DFT results

Crystal; Space group; Case; Theory; Remark; Result
cubic zirconium mononitride (ZrN); Fm3̄m; rhodium impurity atoms dissolved, chemical-potential range limited by precipitation of the pure elements or by vacancies forming spontaneously, without other compounds as competing phases; PBEsol on r2SCAN geometries; not checked against measurements; "equilibrium activation energy of diffusion as an interstitial, from its most stable site (Zr-rich) 5.89 eV; equilibrium activation energy of diffusion as an interstitial, from its most stable site (N-rich) 7.09 eV"
clean Ag(111); -; ordered monolayer of the sulfonic acid C10H5F17O3S (R-SO3H → RSO3* + ½ H2, R = 1H,1H,2H,2H-perfluorodecyl), coverage 2.78 molecules nm⁻², 1 per surface cell; BEEF-vdW on rev-vdW-DF2 geometries; "this kind of calculation missed its lab check; such changes were mostly too negative"; change in work function on coating 1.12 eV
an O vacancy holding one H in amorphous In-Ga-Zn oxide (In:Ga:Zn = 3:2:1); -; mean over sites; HSE06 (relaxed in HSE06) + transition-state theory with r2SCAN prefactors; "a learned potential made the glass; not checked against measurements; in r2SCAN it would probably ionise first at some sites"; "log10 of the lowest-barrier hop's rate per second (charge +1, from H on metal to a hydroxyl, at 100 °C) -1.9; log10 of the lowest-barrier hop's rate per second (charge +1, from H on metal to a hydroxyl, at 250 °C) 2.3; log10 of the lowest-barrier hop's rate per second (charge +1, from H on metal to a hydroxyl, at 400 °C) 4.8"
aminated monoclinic HfO₂(001) with 3.8 bridging NH₂ and 3.8 bridging OH per nm²; -; band of the O-H stretch of hydrogen-bonded OH bonded to two Hf (3 modes per cell) at the reacting site before the step N-H* + HfCl4 → N-HfCl3* + HCl, 1.1 nm² surface cell; PBEsol; not checked against measurements; infrared intensity (per cell, field normal to the surface) 3.7 km/mol
reaction HfCp2Cl2* + SiI3* → HfCp2Cl* + SiClI3* on Si-terminated HfSi(210) (axes b < c < a); -; -; harmonic transition-state theory on rev-vdW-DF2; "this method missed its lab check on barriers; an adsorbate has partly split; a pose with a barely broken bond is lower; only an estimate, as no saddle converged"; log10 of the backward rate constant in s⁻¹ (300 °C, per site at unit coverages) 4.5
Sc-O bond breaking by H₂O₂(aq), without O-O scission, in Sc₂O₃ modeled as a Sc(OH)F(H₂O)-OSc(OH)₂(H₂O) cluster; -; +3 explicit H₂O, c(etchant) = 1 mol/L, metal first coordinates the entering group, alternative to the most favorable path found; r2SCAN-D4/SMD//B3LYP-D4; "this method missed its lab check; a structure keeps a stray imaginary mode; the metal has fewer neighbors than in many solids, so may react far more easily than its film; the metal may hold too few waters; ωB97M-V's barriers on metals are below measured ones; forms with a further bridge, which can be much lower, were left out"; Gibbs energy barrier at 25 °C (largest rise from the reactants or any minimum reached first) 40.5 kJ/mol
hexagonal La₂O₃, clean (0001) surface; -; ordered monolayer of the alcohol C4H10O (R-OH → RO* + H*, R = butyl, H* on a surface anion); rev-vdW-DF2; "this kind of calculation missed its lab check; at one density or more, includes a rearrangement of the surface"; packing density with the lowest energy per molecule (out of 2.99, 3.74 and 4.99) 3.74 molecules/nm²
CH₃(ads) → CH₂(ads) + H(ads) on NiSi₂(111) (Si termination, Si precoverage 15.6 nm⁻²); -; supercell area of 1.15 nm²; RPBE//rev-vdW-DF2; "the barrier may be too high, as the path starts above the reactants' lowest state; the surface itself rearranges"; energy of the transition state less that on the clean surface, both relative to the gas 0.30 eV
a free-standing (110) film of 10 cation layers cut from zinc blende (F-43m) GaN; -; indexed on a 4.5 × 4.5 × 4.5 Å cell, 2×2 cell, with 6 H2O taken up on each face per 57 Å² cell; r2SCAN+rVV10; "not checked against measurements; some molecules are loosely bound and turn easily; sensitive to the arrangement of H; the k-mesh can miss a band edge"; "ionisation energy (mean of both faces) 5.24 eV; electron affinity (mean of both faces) 2.87 eV; computed band gap (counting any surface states) 2.37 eV"
adsorbate-free In₂O₃(111) in the bixbyite structure; -; reacted ClF3 (split into ClF2 (on In and O) and F (on In)), adsorbed at a surface density of 0.56 × 10¹⁴ per cm²; r2SCAN on r2SCAN+rVV10 geometries; other products may be lower; shift of the vacuum level by the adsorbate (relative to the adsorbate-free surface) 0.19 eV
IrCp(cyclo[CH₂CH₂CHCHCH₂CHCHCH]) adsorbed on Ir(100); -; -; optB88-vdW//rev-vdW-DF2; "the same calculation in rev-vdW-DF2 missed its lab check; an adsorbate's ring lies on the surface, and has nearly left its metal"; formation energy (against Ir(s), CH4(g) and H2(g)) 10.07 eV
a-InZnO (In:Zn = 2:1); -; O atom (bonded to 3 In and 1 Zn at 2.09 to 2.18 Å), non-defective cell, melt-quench realization 8; r2SCAN; "such values missed their lab check; a learned potential made the glass"; "quadrupole coupling C_Q of ¹⁷O 2.57 MHz; field-gradient asymmetry η 0.81"
regular Si-Si bond with added H and F near the interface of nitrided SiO2 on Si(001); -; Si side of interface 1, d = 1.2 Å; r2SCAN; "one site in one model; this method missed its lab check"; "Si-H bond length (charge state 0) 1.517 Å; harmonic Si-H stretch wavenumber (charge state 0) 1972 cm-1; anharmonic Si-H stretch wavenumber (charge state 0) 1889 cm-1; harmonic Si-D stretch wavenumber (charge state 0) 1419 cm-1; anharmonic Si-D stretch wavenumber (charge state 0) 1375 cm-1"
[Ce(C₆H₄O₂)₂(H₂O)₄]- in aqueous media; -; "distorted dodecahedral, doublet, ligand bound by 4 phenolic O; ligand, in any protonation state: catecholate"; B3LYP-D4/C-PCM with no outer waters; -; "O-H bond length of the most positive H 0.970 Å; zero-point energy 699.4 kJ/mol; coordination number of Ce 8"
reaction Ni(iPr-dad)* → Ni(CH3CH(CH3)NCHCHNC(CH3)CH3)* + H* on Ni/Si-terminated NiSi(010) (axes b < a < c); -; iPr-dad: 1,4-diisopropyl-1,4-diazabutadiene; harmonic transition-state theory on rev-vdW-DF2; this method missed its lab check on barriers; log10 of the backward rate constant in s⁻¹ (300 °C, per site at unit coverages) 5.9
an O vacancy near the interface of amorphous La2O3 on amorphous SiO2; -; 1.6 Å into the amorphous SiO2 from interface 1, at a site bonded to 2 Si, Fermi level at the VBM of amorphous La2O3, against O2 molecules; r2SCAN; "one site in one model; a nearby site is lower; a lower state of another sort isn't counted; not checked against measurements"; formation energy (charge +1) 5.59 eV
(001) MgO/ZnO superlattice in the rock-salt structure; -; 2/1 cation-layer repeat, stress σ = 0, SG I4/mmm, axes a_pc ≤ b_pc; LDA; the same calculation in PBEsol on the r2SCAN+rVV10 structure missed its lab check; "optical permittivity along a 3.78; optical permittivity along b 3.78; optical permittivity along c 3.67"
4H-SiC; P63mc; B on Si's site next to Cl on C's site, 4H polytype, charge +2, on the Si site with 4 C at 1.88 to 1.89 Å and the C site with 4 Si at 1.88 to 1.90 Å, atom: B with 3 C at 1.64 to 1.65 Å, part of the defect; HSE06 ΔSCF on r2SCAN geometries; such values missed their lab check, which had only other elements; core-level B 1s binding-energy shift (relative to B on Si's site at charge -1) 1.92 eV
decomposition of surface-bound CH₃OH to surface-bound CH₂OH and H on Mo(110) with 5.3 coadsorbed Cl atoms per nm²; -; supercell area of 1.12 nm²; r2SCAN+rVV10//rev-vdW-DF2; "the same calculation in rev-vdW-DF2 missed its lab check on clean surfaces' barriers; the layer rearranges into a higher form than its reference, and a lower one may exist; the barrier may be too high, as the path starts above the reactants' lowest state"; reverse activation barrier from the separately adsorbed products 1.01 eV
cubic triniobium aluminide (Nb₃Al); Pm3̄n; freestanding nanowire (growth direction [100], diameter 0.59 nm), 8-atom Al₂Nb₆ repeat unit; PBEsol on rescaled r2SCAN geometries; functionals differ widely on its moments; density of states at the Fermi level 1.40 states/(eV atom)
reaction Pt(CH2CHCH2)2* → Pt(CH2CHCH2)(CH2CHCH)* + H* on Si-terminated PtSi(011) (axes b < a < c) precovered with 3.8 CH2CHCH2 per nm²; -; supercell area of 1.58 nm²; rev-vdW-DF2; "this method missed its lab check on clean surfaces' barriers; the layer rearranges into a higher form than its reference, and a lower one may exist"; "activation barrier from the adsorbed reactant 1.72 eV; energy of the transition state less that on the clean surface, both relative to the gas 2.27 eV"
Be-substituted ZnO in the layered hexagonal phase, kept flat, with Be at 8.33% cation-site occupancy; -; epitaxial constraint: wurtzite-phase (0001), biaxial strain +3%, single quasirandom configuration, Zn₄₄Be₄O₄₈; r2SCAN; not checked against measurements; energy relative to the wurtzite film 129.7 meV per formula unit
diffusion of the pair of substitutional Zr and a vacancy on Al sites in bulk CsCl-type IrAl; -; -; r2SCAN; not checked against measurements; migration barrier 3.34 eV
V(N(CH₃)₂)4(g) + CH₃(g) → V(CH₃NCH₂)(N(CH₃)₂)3(g) + CH₄(g); -; -; transition-state theory with Eckart tunneling on ωB97M-V//ωB97X-D3(BJ); not checked against measurements; "log10 of the rate constant in cm³ molecule⁻¹ s⁻¹ (100 °C, high-pressure limit) -16.8; log10 of the rate constant in cm³ molecule⁻¹ s⁻¹ (200 °C, high-pressure limit) -16.0; log10 of the rate constant in cm³ molecule⁻¹ s⁻¹ (300 °C, high-pressure limit) -15.4; log10 of the rate constant in cm³ molecule⁻¹ s⁻¹ (400 °C, high-pressure limit) -15.0"